Computed values

With LAK on r2SCAN geometries, we obtain for an O atom (bonded to 1 In, 1 Ga and 1 Zn at 1.79 to 2.03 Å) in amorphous phase of In-Ga-Zn-O with 4:2:3 cation stoichiometry (defect-free, melt-quenched sample 4) (remark: such values missed their lab check; a learned potential made the glass) a quadrupole coupling C_Q of ¹⁷O of 3.23 MHz. With r²SCAN, we obtain for an O atom (bonded to 2 In and 2 Ga; to 2 Ga and 1 Zn without the defect; 1.70 Å from the defect) at an O vacancy holding one H (charge -1; as H on metal; the missing O was bonded to 2 Ga and 1 Zn; nearest metals In at 2.0 Å, In at 2.1 Å, In at 2.4 Å, Ga at 2.8 Å and Ga at 3.5 Å) in amorphous InGaZnO4 (remark: such values missed their lab check; a learned potential made the glass; it may ionize in a larger cell; metals trap two of the electrons, and in HSE06 such forms are almost never as stable as charge +1) a quadrupole coupling C_Q of ¹⁷O of 2.00 MHz and a field-gradient asymmetry η of 0.71. With LAK on r2SCAN geometries, we obtain for an O atom (bonded to 4 Ga; 2.54 Å from the defect) at interstitial H (charge +1; as a hydroxyl; nearest metals Ga at 2.4 Å, Ga at 2.5 Å, In at 2.5 Å, Ga at 2.8 Å and Ga at 2.9 Å) in amorphous In-Ga oxide (In:Ga = 1:5) (remark: such values missed their lab check; a learned potential made the glass) a quadrupole coupling C_Q of ¹⁷O of 2.75 MHz. Calculations on an O atom (of a hydroxyl; neighbours Zn at 1.98 Å (which has 3 O), In at 2.21 Å (6 O), In at 2.23 Å (6 O); H at 1.015 Å; 1.01 Å from the defect) at an O vacancy holding two H (charge +2; as one H on metal and a hydroxyl; the missing O was bonded to 1 In, 1 Ga and 1 Zn; nearest metals Zn at 1.7 Å, Ga at 2.0 Å, In at 2.8 Å, Zn at 3.3 Å and Zn at 3.3 Å) in amorphous phase of In-Ga-Zn-O with 5:1:6 cation stoichiometry with r²SCAN (remark: such values missed their lab check; a learned potential made the glass) yield a quadrupole coupling C_Q of ¹⁷O of -3.77 MHz and a field-gradient asymmetry η of 0.46. With LAK on r2SCAN geometries, we obtain for an O atom (bonded to 4 In; 3.51 Å from the defect) at interstitial H (charge -1; as a hydroxyl; nearest metals Ga at 2.4 Å, In at 2.4 Å, In at 2.7 Å, Ga at 2.9 Å and In at 2.9 Å) in amorphous phase of In-Ga-Zn-O with 5:1:3 cation stoichiometry (remark: such values missed their lab check; a learned potential made the glass; the structure isn't a minimum in HSE06; metals trap two of the electrons, and in HSE06 such forms are almost never as stable as charge +1; includes a lasting rearrangement of the glass) a quadrupole coupling C_Q of ¹⁷O of 2.48 MHz. Calculations on an O atom (bonded to 1 In and 2 Ga at 1.80 to 2.19 Å) in amorphous phase of In-Ga-Zn-O with 2:3:1 cation stoichiometry (defect-free, melt-quenched sample 1) with HSE06 on r2SCAN geometries (remark: such values missed their lab check; a learned potential made the glass) yield a quadrupole coupling C_Q of ¹⁷O of 4.54 MHz. Calculations on an O atom (bonded to 3 Zn; 3.63 Å from the defect) at an O vacancy (charge 0; the missing O was bonded to 1 Ga and 3 Zn; nearest metals Zn at 1.4 Å, Zn at 1.6 Å, Zn at 2.0 Å, Ga at 2.5 Å and Zn at 2.9 Å) in amorphous phase of In-Ga-Zn-O with 1:3:6 cation stoichiometry with r²SCAN (remark: such values missed their lab check; a learned potential made the glass) yield a quadrupole coupling C_Q of ¹⁷O of 4.03 MHz and a field-gradient asymmetry η of 0.23. Calculations on an O atom (bonded to 4 In; 3.42 Å from the defect) at an O vacancy holding two H (charge +2; as one H on metal and a hydroxyl; the missing O was bonded to 3 In; nearest metals In at 1.8 Å, In at 2.5 Å, In at 2.7 Å, Zn at 3.3 Å and In at 3.5 Å) in amorphous phase of In-Ga-Zn-O with 3:1:1 cation stoichiometry with r²SCAN (remark: such values missed their lab check; a learned potential made the glass) yield a quadrupole coupling C_Q of ¹⁷O of -2.62 MHz and a field-gradient asymmetry η of 0.65. Calculations on an O atom (bonded to 3 Ga; 3.15 Å from the defect) at interstitial H (charge -1; as a hydroxyl; nearest metals Ga at 2.5 Å, Ga at 2.5 Å, Ga at 2.8 Å, Ga at 3.0 Å and Ga at 3.0 Å) in Ga2O3 with an amorphous structure with r²SCAN (remark: such values missed their lab check; a learned potential made the glass; metals trap two of the electrons, and in HSE06 such forms are almost never as stable as charge +1; includes a lasting rearrangement of the glass) yield a quadrupole coupling C_Q of ¹⁷O of 5.56 MHz and a field-gradient asymmetry η of 0.35. With r²SCAN, we obtain for an O atom (bonded to 3 In and 1 Ga; 3.42 Å from the defect) at an O vacancy (charge 0; the missing O was bonded to 3 In; nearest metals In at 1.7 Å, In at 1.9 Å, In at 2.3 Å, In at 3.1 Å and Ga at 3.3 Å) in amorphous phase of In-Ga-Zn-O with 2:1:1 cation stoichiometry (remark: such values missed their lab check; a learned potential made the glass) a quadrupole coupling C_Q of ¹⁷O of -1.47 MHz and a field-gradient asymmetry η of 0.58. With HSE06 on r2SCAN geometries, we obtain for an O atom (bonded to 4 In; 2.76 Å from the defect) at an O vacancy holding one H (charge +1; as H on metal; the missing O was bonded to 2 In, 1 Ga and 1 Zn; nearest metals Zn at 2.0 Å, In at 2.1 Å, Ga at 2.3 Å, In at 2.5 Å and Zn at 3.2 Å) in amorphous phase of In-Ga-Zn-O with 3:1:2 cation stoichiometry (remark: such values missed their lab check; a learned potential made the glass) a quadrupole coupling C_Q of ¹⁷O of 4.18 MHz. Calculations on an O atom (bonded to 3 Ga at 1.85 to 2.08 Å) in amorphous In-Ga-O with In:Ga = 1:1 (defect-free, melt-quenched sample 1) with LAK on r2SCAN geometries (remark: such values missed their lab check; a learned potential made the glass) yield a quadrupole coupling C_Q of ¹⁷O of 5.07 MHz. Calculations on an O atom (neighbours Ga at 1.84 Å (which has 3 O), Zn at 1.98 Å (4 O), Zn at 2.01 Å (4 O), Zn at 2.26 Å (5 O); 2.86 Å from the defect) at an O vacancy (charge 0; the missing O was bonded to 2 Ga and 1 Zn; nearest metals Ga at 1.4 Å, Ga at 1.6 Å, Zn at 1.7 Å, Zn at 3.3 Å and Zn at 3.4 Å) in amorphous Ga-Zn-O with Ga:Zn = 1:5 with HSE06 on r2SCAN geometries (remark: such values missed their lab check; a learned potential made the glass) yield a quadrupole coupling C_Q of ¹⁷O of 3.73 MHz and a field-gradient asymmetry η of 0.24. Calculations on an O atom (bonded to 2 Ga and 1 Zn; 2.50 Å from the defect) at interstitial H (charge -1; as H on metal; nearest metals Ga at 1.5 Å, Ga at 1.8 Å, Ga at 3.0 Å, Ga at 3.1 Å and Ga at 3.2 Å) in amorphous Ga-Zn oxide (Ga:Zn = 5:1) with r²SCAN (remark: such values missed their lab check; a learned potential made the glass; usually not the lowest form at this charge) yield a quadrupole coupling C_Q of ¹⁷O of 3.39 MHz and a field-gradient asymmetry η of 0.78. With LAK on r2SCAN geometries, we obtain for an O atom (bonded to 2 In and 1 Ga; 3.29 Å from the defect) at interstitial H (charge -1; as H on metal; nearest metals Zn at 1.6 Å, Ga at 1.8 Å, In at 3.1 Å, Ga at 3.2 Å and Ga at 3.2 Å) in amorphous phase of In-Ga-Zn-O with 1:2:1 cation stoichiometry (remark: such values missed their lab check; a learned potential made the glass; usually not the lowest form at this charge) a quadrupole coupling C_Q of ¹⁷O of 4.76 MHz. With LAK on r2SCAN geometries, we obtain for an O atom (neighbours Ga at 1.85 Å (which has 4 O), In at 2.09 Å (4 O), In at 2.11 Å (3 O); 3.23 Å from the defect) at an O vacancy holding one H (charge -1; as H on metal; the missing O was bonded to 3 In; nearest metals In at 2.1 Å, In at 2.1 Å, In at 3.1 Å, In at 3.6 Å and Ga at 3.7 Å) in amorphous phase of In-Ga-Zn-O with 10:1:1 cation stoichiometry (remark: such values missed their lab check; a learned potential made the glass; it may ionize in a larger cell; metals trap two of the electrons, and in HSE06 such forms are almost never as stable as charge +1; includes a lasting rearrangement of the glass) a quadrupole coupling C_Q of ¹⁷O of 5.76 MHz and a field-gradient asymmetry η of 0.61. With HSE06 on r2SCAN geometries, we obtain for an O atom (bonded to 1 Ga and 3 Zn at 1.85 to 2.06 Å) in amorphous Ga-Zn-O with Ga:Zn = 1:2 (defect-free, melt-quenched sample 2) (remark: such values missed their lab check; a learned potential made the glass) a quadrupole coupling C_Q of ¹⁷O of -3.84 MHz. With LAK on r2SCAN geometries, we obtain for an O atom (bonded to 2 Ga and 1 Zn; 3.05 Å from the defect) at an O vacancy (charge +2; the missing O was bonded to 1 In and 2 Ga; nearest metals Ga at 2.3 Å, In at 2.3 Å, Ga at 2.8 Å, Ga at 3.2 Å and Ga at 3.2 Å) in amorphous phase of In-Ga-Zn-O with 1:3:2 cation stoichiometry (remark: such values missed their lab check; a learned potential made the glass; the sign means little, as η is near 1) a quadrupole coupling C_Q of ¹⁷O of -4.14 MHz. With r²SCAN, we obtain for an O atom (bonded to 1 In, 2 Ga and 1 Zn; 3.74 Å from the defect) at an O vacancy (charge +2; the missing O was bonded to 2 In, 1 Ga and 1 Zn; nearest metals Ga at 2.1 Å, Zn at 2.4 Å, In at 2.4 Å, In at 2.6 Å and Ga at 3.2 Å) in amorphous phase of In-Ga-Zn-O with 2:1:2 cation stoichiometry (remark: such values missed their lab check; a learned potential made the glass) a quadrupole coupling C_Q of ¹⁷O of -2.52 MHz and a field-gradient asymmetry η of 0.73. With r²SCAN, we obtain for an O atom (bonded to 1 In, 1 Ga and 2 Zn; 3.22 Å from the defect) at an O vacancy holding two H (charge +2; as one H on metal and a hydroxyl; the missing O was bonded to 2 In and 2 Zn; nearest metals Zn at 1.8 Å, In at 2.1 Å, In at 2.4 Å, Zn at 3.0 Å and Ga at 3.4 Å) in amorphous In-Ga-Zn oxide (In:Ga:Zn = 1:1:2) (remark: such values missed their lab check; a learned potential made the glass) a quadrupole coupling C_Q of ¹⁷O of 3.00 MHz and a field-gradient asymmetry η of 0.23. Calculations on an O atom (bonded to 1 In and 2 Ga at 1.90 to 2.06 Å) in amorphous In-Ga-O with In:Ga = 1:2 (defect-free, melt-quenched sample 1) with r2SCAN with semicore states (remark: such values missed their lab check; a learned potential made the glass) yield a quadrupole coupling C_Q of ¹⁷O of 5.36 MHz. Calculations on an O atom (bonded to 2 In and 1 Ga at 1.87 to 2.12 Å) (the lower in coupling of 2 such) in amorphous In-Ga-O with In:Ga = 3:1 (defect-free, melt-quenched sample 1) with HSE06 on r2SCAN geometries (remark: such values missed their lab check; a learned potential made the glass) yield a quadrupole coupling C_Q of ¹⁷O of 4.06 MHz. With HSE06 on r2SCAN geometries, we obtain for an O atom (bonded to 2 Ga and 1 Zn; 2.82 Å from the defect) at interstitial H (charge +1; as a hydroxyl; nearest metals Zn at 2.4 Å, Zn at 2.6 Å, In at 2.7 Å, In at 2.7 Å and In at 2.8 Å) in amorphous phase of In-Ga-Zn-O with 2:2:1 cation stoichiometry (remark: such values missed their lab check; a learned potential made the glass) a quadrupole coupling C_Q of ¹⁷O of 5.95 MHz. Calculations on an O atom (bonded to 2 In and 2 Zn; 2.81 Å from the defect) at interstitial H (charge +1; as a hydroxyl; nearest metals In at 2.5 Å, In at 2.6 Å, In at 2.9 Å, In at 3.2 Å and Zn at 3.2 Å) in amorphous In-Zn-O with In:Zn = 1:1 with r²SCAN (remark: such values missed their lab check; a learned potential made the glass; includes a lasting rearrangement of the glass) yield a quadrupole coupling C_Q of ¹⁷O of -2.08 MHz and a field-gradient asymmetry η of 0.74.